Simulation summary

gamma-CuBr [F-43m, #216], ε_[111] = -1%, uniaxial by DFT (PBEsol) => frequency of the lowest Γ-point optical mode (negative values denote imaginary frequencies) 147.1 1/cm
ZrGeSiO6 [P2, #3] by rigid-ion Morse (force field) => frequency of the lowest Γ-point optical mode (negative values denote imaginary frequencies) -38.94 1/cm
HgZn3Se2Te2 [Pmm2], +0.5% uniaxial strain along [100] by PET-MAD-S 1.6+D3(BJ) (machine-learned potential) => frequency of the lowest Γ-point optical mode (negative values denote imaginary frequencies) 26.25 1/cm
HfNiSi [F-43m, #216] by PET-OMat-S (machine-learned potential) => frequency of the lowest Γ-point optical mode (negative values denote imaginary frequencies) 241.4 1/cm